Simulation summary

1. Bi2Ge4O11 in P42/m: r2SCAN meta-GGA magnetization M 0.00 Bohr magnetons per atom
2. double perovskite Ba2YBiO6 in Fm-3m: r²SCAN+rVV10 magnetization M 0.00 Bohr magnetons per atom
3. Zn2Sc2O5 in R3m: r2SCAN meta-GGA magnetization M 0.00 Bohr magnetons per atom
4. Y2Cu2O5 in Pm: r²SCAN+U magnetization M 0.00 Bohr magnetons per atom
5. LaRu2AsN in Cmcm: r2SCAN meta-GGA magnetization M 0.00 Bohr magnetons per atom
6. Ag2CdSiS4 in I-4: r²SCAN+rVV10 magnetization M 0.00 Bohr magnetons per atom
7. Au3Ta7O19 in P63/m: HSE06 hybrid DFT magnetization M 0.00 Bohr magnetons per atom
8. HfWN2 in P63/mmc: r2SCAN meta-GGA magnetization M 0.00 Bohr magnetons per atom
9. PbF3 in Cmme: r²SCAN+rVV10 magnetization M 0.00 Bohr magnetons per atom
10. Hf4BN3 in Pm-3m: r2SCAN meta-GGA magnetization M 0.00 Bohr magnetons per atom
11. Mg4FeO5 in Cm: r²SCAN+U magnetization M 0.27 Bohr magnetons per atom
12. Ag2Ta4O11 in R-3c: r²SCAN+rVV10 magnetization M 0.00 Bohr magnetons per atom